We ran HSE06 hybrid DFT on Mo$_{6}$FeVB$_{8}$ (No. 8) (remark: doubtful: it includes the strain energy of another functional's geometry) and found that its mixing enthalpy with respect to Pm VMo$_{3}$B$_{4}$ and Pm FeMo$_{3}$B$_{4}$ is -3.676 meV per atom.